B3LYP-D4/C-PCM with no outer waters gives [La(C₃H₂O₄)(OH)(H₂O)₆] (solvent: water) (distorted dodecahedral, singlet, ligand bound by 1 carboxyl O; ligand, in any protonation state: malonate) a highest harmonic wavenumber of 3841 cm-1.